Simulation summary

Compound & System & Theory & Remark & Result \\
\hline
polar orthorhombic (Pca21) HfO2 with Nb on 3.12% of the cation sites and N on 1.56% of the anion sites & stress-free, one quasi-random Hf31NbO63N cell, uniform polarization reversal with oxygen crossing the cation planes, through Pbcm & r2SCAN+rVV10 & this method missed its lab check; real films switch at far lower fields & intrinsic switching field from the maximum slope of the energy path, forward 19.4 MV/cm; E$_{c}$ (intrinsic, max. path slope, backward) 18.9 MV/cm \\
orthorhombic Pca2₁ Hf$_{0.5}$Zr$_{0.5}$O$_{2}$ & (111) film, -2% biaxial strain, Hf$_{16}$Zr$_{16}$O$_{64}$ SQS cell, single domain, axis 1 = long axis, axis 3 ∥ P (fluorite reference) & PBEsol & not checked against measurements & C44 89 GPa; C55 98 GPa; C66 137 GPa \\